DFT results

Calculations on AlAs0.375P0.625/AlP on AlAs0.375P0.625(001) with HSE06 + spin-orbit coupling yield a conduction band offset ΔE_c (positive if lower in AlAs0.375P0.625) of -0.166 eV, a valence band offset ΔE_v (positive if lower in AlP) of 0.192 eV, a calculated band gap of AlAs0.375P0.625 of 2.078 eV and a calculated band gap of AlP of 2.103 eV.
Calculations on Y in place of Ti at the interface of C49-TiSi2(131) on Si(111) (1.3×10¹⁴ per cm²) with r²SCAN (remark: an idealized interface; this method failed its lab check) yield an n-type Schottky barrier Φ_Bn of 0.58 eV and a hole Schottky barrier height of 0.20 eV.
With r2SCAN with HSE06 band edges, we obtain for largely disordered AuLu on amorphous Al2O3, with 2 interfacial O atoms per nm² (remark: a learned potential made the glass; doubtful) a p-SBH of 5.014 eV.
With r2SCAN+rVV10, we obtain for a BaSrTi2O6(110) [perovskite (100)]/cubic C(100) stack a closest atomic contact across the interface of 1.41 Å.
Calculations on amorphous Nb1O1.52N0.65 on monolayer MoTe2 with dielectric-dependent PBE0 (remark: a learned potential made the glass; this method failed its lab check) yield a calculated insulator bandgap E_g of 3.604 eV.
Calculations on a Gd2O3(110)/HfS2(0001) stack with r2SCAN+rVV10 yield a W_sep of 0.42 J/m², a closest atomic contact across the interface of 2.88 Å and an interface dipole of -0.49 eV.
Calculations on SrGeO3(10-1) deposited on TiO2(110) [P4_2/mnm] with r2SCAN+rVV10 with HSE06 band edges yield a valence band offset ΔE_v (positive if lower in TiO2) of -1.15 eV and a conduction band offset ΔE_c (positive if lower in TiO2) of 0.75 eV.
With r2SCAN+rVV10, we obtain for a MnAl(001)/ZnSnSb2(100) stack a closest atomic contact across the interface of 2.56 Å and an interface dipole of -0.84 eV.
Calculations on Fm-3m PtIn2(111) on P63/mmc GaSe(0001) with r2SCAN+rVV10 with HSE06 band edges (remark: this method failed a lab check: a barrier's change between two metals on one substrate) yield an n-SBH of 0.41 eV and a p-SBH of 1.38 eV.
Calculations on the Ge/GaAs heterojunction on a (110) GaAs substrate with HSE06 + spin-orbit coupling (remark: this method failed a lab check: barrier for electrons) yield a conduction band offset ΔE_c (positive if lower in Ge) of 0.011 eV. In the lab, the interface of Ge with GaAs shows a conduction band offset of 0.27 eV (GaAs's edge is the higher).
Calculations on crystalline Mo3TaC4 on amorphous HfO2, with 4.5 interfacial O atoms per nm² with r²SCAN (remark: a learned potential made the glass; this method failed its lab check) yield a Φ_m,eff of 4.108 eV.
With HSE, we obtain for C in place of P at the interface of Au(001) on InP(001) (1.43×10¹⁴ per cm²) (remark: a lone dopant may differ; an idealized interface; the same calculation in r2SCAN failed its lab check on Si and Ge) an n-type Schottky barrier Φ_Bn of 0.71 eV and a hole Schottky barrier height of 0.64 eV.
With a dielectric-dependent hybrid + spin-orbit coupling, we obtain for the PbZr0.5Ti0.5O3/Ba0.5Sr0.5Zr0.75Hf0.25O3 heterojunction on a (001) Ba0.5Sr0.5Zr0.75Hf0.25O3 substrate (remark: this method failed a lab check: barrier for electrons) a conduction band offset ΔE_c (positive if lower in PbZr0.5Ti0.5O3) of 1.251 eV.
Calculations on the In(101)/β-NaFeO2-structured MgSiN2(100) interface with r2SCAN+rVV10 with HSE06 band edges yield an n-SBH of 3.03 eV.
With r2SCAN with hybrid band edges, we obtain for the 4H-SiC/amorphous Nb0.8Si0.2O1.75N0.44 interface (remark: a learned potential made the glass; this method failed a lab check: barrier for electrons) an electron barrier height of -0.286 eV.
With r2SCAN+rVV10, we obtain for the Ag(001)/GeO2(100) (rutile type) interface (remark: this method failed a lab check: a work of adhesion's change between two substrates) a W_sep of 0.68 J/m², a work of adhesion (limited to the metal's work of cohesion) of 0.68 J/m² and a contact angle (CA) of 118 deg.
With r2SCAN+rVV10, we obtain for a TiSi(001)/ZnSe(110) stack a closest atomic contact across the interface of 2.35 Å and an interface dipole of -0.58 eV.
Calculations on the PbZrO3/SrZr0.5Sn0.5O3 heterojunction on a (001) BaSnO3 substrate with a dielectric-dependent hybrid + spin-orbit coupling (remark: this method failed a lab check: barrier for electrons) yield a conduction band offset ΔE_c (positive if lower in PbZrO3) of 1.543 eV.
Calculations on a SnO2(101)/GeSe(100) stack with r2SCAN+rVV10 yield a W_sep of 0.55 J/m², a closest atomic contact across the interface of 2.04 Å and an interface dipole of 0.69 eV.
Calculations on a TiAl3 contact on AlN(000-1) with r2SCAN with HSE06 band edges (remark: this method failed its lab check) yield an n-SBH of 1.76 eV and a p-SBH of 3.85 eV.
With r2SCAN+rVV10, we obtain for a ZrIr3(110)/rhombohedral BaTiO3(11-20) stack (remark: this method failed a lab check: work of separation) a W_sep of 1.95 J/m².
Calculations on PtSi(100) on top of Ba3P4(010) with r2SCAN+rVV10 with HSE06 band edges (remark: this method failed a lab check: a barrier's change between two metals on one substrate) yield an n-SBH of 0.79 eV and a p-SBH of 0.28 eV.
With r2SCAN+rVV10, we obtain for Imm2 Cu2SnTe3(010) on Fm-3m NdSb(100) a W_sep of 0.68 J/m², a closest atomic contact across the interface of 2.58 Å and a work function of Cu2SnTe3 minus that of NdSb of 0.72 eV.
Calculations on a RuAl(100)/Ni3P(110) stack with r2SCAN+rVV10 yield a W_sep of 4.65 J/m², a closest atomic contact across the interface of 2.27 Å and a work function of RuAl minus that of Ni3P of -0.48 eV.